- rhombohedral Y2AsTe (R-3m, #166): PBEsol wavenumber of the lowest-lying optical phonon at the Brillouin zone centre (negative if imaginary) 123.9 cm-1, e-ph resistivity at room temperature (I ∥ ab) 18.61 uOhm cm, ρ_ph(300 K) along c 34.60 uOhm cm, electron-phonon coupling constant λ 0.279, electron mean free path λ (300 K) 9.169 nm
- monoclinic VP4 (C2/c, #15), -1.6% biaxial strain parallel to (100): r2SCAN wavenumber of the lowest-lying optical phonon at the Brillouin zone centre (negative if imaginary) 164.4 cm-1
- orthorhombic RbHS (Cmcm, #63), at 6 GPa: AM05 wavenumber of the lowest-lying optical phonon at the Brillouin zone centre (negative if imaginary) -29.98 cm-1, average electronic part of the relative permittivity 3.568, mean long-wavelength refractive index 1.889
- trigonal CsRb2At3 (P-3m1, #164), +0.5% biaxial strain parallel to (0001): r2SCAN wavenumber of the lowest-lying optical phonon at the Brillouin zone centre (negative if imaginary) 29.85 cm-1, average electronic part of the relative permittivity 2.885, mean long-wavelength refractive index 1.698, birefringence (n_e − n_o) 0.002
- hexagonal CuS (P63mc, #186), (0001) biaxial strain, ε_∥ = +2.4%, ε_⊥ = 0: PET-OMat-S (machine-learned potential) wavenumber of the lowest-lying optical phonon at the Brillouin zone centre (negative if imaginary) 22.86 cm-1
- orthorhombic NbMo2Si6 (C222, #21): SevenNet-0 (machine-learned potential) wavenumber of the lowest-lying optical phonon at the Brillouin zone centre (negative if imaginary) 93.58 cm-1
- tetragonal Hg2SSe (I41/amd, #141), at 2 GPa: PBEsol wavenumber of the lowest-lying optical phonon at the Brillouin zone centre (negative if imaginary) 41.20 cm-1
- tetragonal WRu3Al2 (P4/mmm, #123), (100) biaxial strain, ε_∥ = +2%, ε_⊥ = 0: HISS wavenumber of the lowest-lying optical phonon at the Brillouin zone centre (negative if imaginary) 105.9 cm-1
- cubic CrNi5 (F-43m, #216): SevenNet-0 (machine-learned potential) (remark: not the ground state) wavenumber of the lowest-lying optical phonon at the Brillouin zone centre (negative if imaginary) -88.95 cm-1
- tetragonal Be2Hg2ZnS5 (I-4m2, #119), under uniaxial strain of -3.6% in the [110] direction: PBEsol wavenumber of the lowest-lying optical phonon at the Brillouin zone centre (negative if imaginary) 21.46 cm-1
- tetragonal SrAg2S2 (I4/mmm, #139): SevenNet-0 (machine-learned potential) wavenumber of the lowest-lying optical phonon at the Brillouin zone centre (negative if imaginary) 37.14 cm-1
- trigonal Zr4Si2CN (P-3m1, #164): HSE06 wavenumber of the lowest-lying optical phonon at the Brillouin zone centre (negative if imaginary) 88.34 cm-1
- orthorhombic In3P2As (Pmm2, #25): PBEsol wavenumber of the lowest-lying optical phonon at the Brillouin zone centre (negative if imaginary) 42.49 cm-1, mean κ_lat (T = 300 K) 29.99 W/(m K), average lattice thermal conductivity of the isotopically pure crystal at room temperature 30.09 W/(m K)
- monoclinic ZrW2S5Se (Cm, #8): rVV10 wavenumber of the lowest-lying optical phonon at the Brillouin zone centre (negative if imaginary) 51.43 cm-1
- δ-Pd2Al3, at 1.5 GPa: r2SCAN wavenumber of the lowest-lying optical phonon at the Brillouin zone centre (negative if imaginary) 151.6 cm-1
- chalcopyrite AgGaSe2, at 3 GPa: MACE-MPA-0 (machine-learned potential) wavenumber of the lowest-lying optical phonon at the Brillouin zone centre (negative if imaginary) 14.67 cm-1